| Compound | Case | Theory | Remark | Quadrupolar coupling constant C_Q for nitrogen-14 [MHz] |
|---|---|---|---|---|
| β-silicon nitride | iron dopant on a silicon site, charge 0, spin 2, about Cs symmetry, nucleus: N with 2 Si at 1.73 to 1.74 Å and 1 Fe at 1.81 Å, 1.81 Å from the atom with the most spin | r2SCAN on HSE06 geometries | the ground state is unsure; the sign means little, as η is near 1 | 2.59 |
| AlN (aluminum nitride) | aluminum on the nitrogen site, charge -1, spin 1/2, about Cs symmetry, nucleus: N with 4 Al at 1.86 to 1.91 Å, 3.15 Å from the atom with the most spin, mean of 2 alike | PBEsol on HSE06 geometries | the sign means little, as η is near 1 | 0.38 |